First-principles data

formula & space group & method & volume [Å³/atom] \\
\hline
AgLiSn$_{2}$Br$_{6}$ & R3 & PET-OMat-S (machine-learned potential) & 32.1 \\